Calculated properties

We ran HSE06 on r2SCAN geometries on an O atom (bonded to 2 Ga and 1 Zn; 2.57 Å from the defect) at an O vacancy holding two H (charge +2; as one H on metal and a hydroxyl; the missing O was bonded to 1 Ga and 2 Zn; nearest metals Ga at 2.1 Å, Zn at 2.2 Å, Zn at 2.5 Å, Zn at 3.3 Å and Ga at 3.9 Å) in low-density non-crystalline InGaZnO$_{4}$ (mass density 5.53 g/cm³) (remark: such values missed their lab check; a learned potential made the glass) and found that its quadrupole coupling C_Q of ¹⁷O is 5.61 MHz.